First-principles data

Task: estimate the HISS result for substitutional Cl at the O site in low-density amorphous InGaZnO4 (ρ = 5.24 g/cm³) (Fermi level at the conduction band minimum, against ½Cl2 and ½O2) (remark: a learned potential made the glass; not checked against measurements).
Answer: site-to-site variation (standard deviation) of ΔHf for the defect with charge +1 0.34 eV

Task: estimate the HSE06 (relaxed in HSE06) result for F on O's site in amorphous In-Ga oxide (In:Ga = 1:2) (Fermi level at the conduction band minimum, against ½F2 and ½O2) (remark: a learned potential made the glass; not checked against measurements; some sites trap no further electrons).
Answer: site-to-site variation (standard deviation) of ΔHf for the defect with charge +1 0.35 eV

Task: estimate the DFT (r2SCAN) result for interstitial H in amorphous Ga-Zn oxide (Ga:Zn = 1:5) (Fermi level at the conduction band minimum, against ½H2) (remark: a learned potential made the glass; not checked against measurements; some of its traps are shallow in r2SCAN, and may ionise in a larger cell).
Answer: site-to-site variation (standard deviation) of ΔHf for the defect with charge -1 0.27 eV

Q: What does DFT (r2SCAN) give for interstitial hydrogen in amorphous indium gallium zinc oxide (In:Ga:Zn = 3:1:2) (Fermi level at the conduction band minimum, against ½H2) (remark: a learned potential made the glass; not checked against measurements)?
A: The site-to-site variation (standard deviation) of ΔHf for the defect with charge +1 is 0.21 eV and the width (standard deviation) of the distribution of formation energies over sites for charge -1 (hydride centers only at -1) is 0.34 eV.

Task: estimate the hybrid DFT (HSE06) result for oxygen vacancy (V_O) in amorphous indium gallium zinc oxide with In:Ga:Zn = 1:3:6 (Fermi level at the conduction band minimum, against ½O2) (remark: a learned potential made the glass; not checked against measurements; some of its traps are shallow in r2SCAN, and may ionise in a larger cell).
Answer: site-to-site variation (standard deviation) of ΔHf for the defect with charge 0 0.27 eV

Task: estimate the hybrid DFT (HSE06) result for an O vacancy with two H inside, in non-crystalline In2O3 (Fermi level at the conduction band minimum, against ½O2 and ½H2) (remark: a learned potential made the glass; not checked against measurements).
Answer: site-to-site variation (standard deviation) of ΔHf for the defect with charge +2 0.33 eV and site-to-site variation (standard deviation) of ΔHf for the defect with charge 0 0.54 eV

Q: What does HISS give for the N dopant at the O site of amorphous In-Zn-O with cation ratio In:Zn = 2:1 (Fermi level at the conduction band minimum, against ½N2 and ½O2) (remark: a learned potential made the glass; not checked against measurements, and a related check on crystals missed)?
A: The site-to-site variation (standard deviation) of ΔHf for the defect with charge +1 is 0.54 eV and the site-to-site variation (standard deviation) of ΔHf for the defect with charge -1 is 0.39 eV.

Task: estimate the hybrid DFT (HSE06) result for N on O's site in amorphous In-Zn oxide (In:Zn = 1:2) (Fermi level at the conduction band minimum, against ½N2 and ½O2) (remark: a learned potential made the glass; not checked against measurements, and a related check on crystals missed).
Answer: site-to-site variation (standard deviation) of ΔHf for the defect with charge +1 0.36 eV and site-to-site variation (standard deviation) of ΔHf for the defect with charge -1 0.28 eV

Task: estimate the hybrid DFT (HSE06) result for the F dopant at the O site of amorphous In-Ga-O with cation ratio In:Ga = 2:1 (Fermi level at the conduction band minimum, against ½F2 and ½O2) (remark: a learned potential made the glass; not checked against measurements).
Answer: site-to-site variation (standard deviation) of ΔHf for the defect with charge +1 0.38 eV

Q: What does HSE06 (relaxed in HSE06) give for a V_O filled by two H in amorphous In-Ga-Zn-O, In:Ga:Zn = 4:1:1 (Fermi level at the conduction band minimum, against ½O2 and ½H2) (remark: a learned potential made the glass; not checked against measurements)?
A: The site-to-site variation (standard deviation) of ΔHf for the defect with charge +2 is 0.35 eV and the site-to-site variation (standard deviation) of ΔHf for the defect with charge 0 is 0.41 eV.

Q: What does DFT (r2SCAN) give for interstitial O in amorphous In-Ga-Zn oxide (In:Ga:Zn = 4:2:3) (Fermi level at the conduction band minimum, against ½O2) (remark: a learned potential made the glass; not checked against measurements, and a related check on crystals missed)?
A: The site-to-site variation (standard deviation) of ΔHf for the defect with charge 0 is 0.15 eV and the site-to-site variation (standard deviation) of ΔHf for the defect with charge -2 is 0.49 eV.

Q: What does DD-PBE0 give for one H sitting in an O vacancy of amorphous In-Zn oxide having In:Zn = 1:5 (Fermi level at the conduction band minimum, against ½O2 and ½H2) (remark: a learned potential made the glass; not checked against measurements; some of its traps are shallow in r2SCAN, and may ionise in a larger cell)?
A: The site-to-site variation (standard deviation) of ΔHf for the defect with charge -1 is 0.58 eV.

Task: estimate the hybrid DFT (HSE06) result for a single N-for-O substitution in amorphous-phase Ga2O3 (Fermi level at the conduction band minimum, against ½N2 and ½O2) (remark: a learned potential made the glass; not checked against measurements, and a related check on crystals missed).
Answer: site-to-site variation (standard deviation) of ΔHf for the defect with charge +1 0.41 eV and site-to-site variation (standard deviation) of ΔHf for the defect with charge -1 0.30 eV

Q: What does hybrid DFT (HSE06) give for F on O's site in amorphous In-Ga-Zn oxide (In:Ga:Zn = 2:1:3) (Fermi level at the conduction band minimum, against ½F2 and ½O2) (remark: a learned potential made the glass; not checked against measurements; some of its traps are shallow in r2SCAN, and may ionise in a larger cell)?
A: The site-to-site variation (standard deviation) of ΔHf for the defect with charge -1 is 0.43 eV.

Q: What does HSE06 (relaxed in HSE06) give for the F dopant at the O site of amorphous In-Zn-O with cation ratio In:Zn = 1:1 (Fermi level at the conduction band minimum, against ½F2 and ½O2) (remark: a learned potential made the glass; not checked against measurements; some sites trap no further electrons)?
A: The site-to-site variation (standard deviation) of ΔHf for the defect with charge +1 is 0.25 eV.

Q: What does DFT (r2SCAN) give for substitutional N at the O site in a-InGaZnO with In:Ga:Zn = 3:2:1 (Fermi level at the conduction band minimum, against ½N2 and ½O2) (remark: a learned potential made the glass; not checked against measurements, and a related check on crystals missed; a single hole may be bound too weakly)?
A: The site-to-site variation (standard deviation) of ΔHf for the defect with charge 0 is 0.20 eV.